Simulation summary

Crystal  Symmetry  Case  Method  Remark  Result
Hf5ZrN6  P-6m2, #187  biaxial ε∥ = -3%, (0001) plane  r2SCAN  -  lattice constant a 3.048 Å; lattice constant c 16.52 Å; density 13.34 g/cm³; mean distance to the nearest neighbour 2.227 Å; shortest distance from N to its first shell of neighbours 2.217 Å; longest distance from N to its first shell of neighbours 2.264 Å
CoPtAl2  P4/mmm, #123  -  PET-OMat-S (machine-learned potential)  without LO-TO splitting  top optical phonon 406 cm⁻¹
InBGe  P63/mmc, #194  -  PBE  doubtful  density of states within about 0.2 eV of the Fermi level 0.214 states/eV per atom
AlB2P2As  P3m1, #156  biaxial ε∥ = +2%, (10-10) plane  MACE-MPA-0 (machine-learned potential)  -  energy relative to the unstrained cell 4.810 meV/atom; mean in-plane stress, positive in tension 2.521 GPa
TiTa2W3  P2/m  +1.2% biaxial strain in the (100) plane  r2SCAN  -  lattice constant a 2.762 Å; lattice constant b 4.574 Å; lattice constant c 7.990 Å; density 15.81 g/cm³; mean distance to the nearest neighbour 2.758 Å; shortest distance from W to its first shell of neighbours 2.750 Å
InNbO4 (indium niobate)  Cmmm, #65  under biaxial strain of +3.6% in the (010) plane, other dimensions fixed  PBEsol  -  mean distance to the nearest neighbour 2.051 Å; shortest distance from In to its first shell of neighbours 2.213 Å; longest distance from In to its first shell of neighbours 2.242 Å
ordered W0.5Mo0.5SSe  P3m1, #156  biaxial ε∥ = +2.4%, (0001) plane  LDA (VWN)  doubtful: it includes the strain energy of another functional's geometry  energy relative to the unstrained cell 29.16 meV/atom
Ta2TiVC4  C2/m  -  PET-OMAD-S (machine-learned potential)  -  shear modulus (Hill average) 166.0 GPa; Young's modulus (Hill average) 416.3 GPa
ordered Ga0.75Al0.25N  Cm, #8  -  SevenNet-0 (machine-learned potential)  -  energy of formation -0.75 eV per atom
TcO3 (technetium trioxide)  Pm-3m, #221  -  PBEsol  -  volume 12.9 Å³ per atom
TiCrN2  P3m1, #156  -  rSCAN  -  density of states within about 0.4 eV of the Fermi level 0.296 states/eV per atom; spin polarisation near the Fermi level -22.43 %; largest spin moment on one atom 2.612 μB
CeAlSn  I41md  -  PET-OMat-S (machine-learned potential)  without LO-TO splitting  top optical phonon 330 cm⁻¹
HfNb5N6  P-31m  -  PBE  -  density of states within about 0.4 eV of the Fermi level 0.367 states/eV per atom
Ta3VTe8  P3m1, #156  -  PBE+D3(BJ)  -  volume 25.0 Å³ per atom
ordered Cd0.5Mg0.5S0.5Se0.5  Pmm2, #25  -  HSE06  -  theoretical band gap 2.71 eV
YSi2VO8  I-4m2, #119  at the lattice parameters of InSi2VO8  RPBE  doubtful  mean electron mass 2.74 electron masses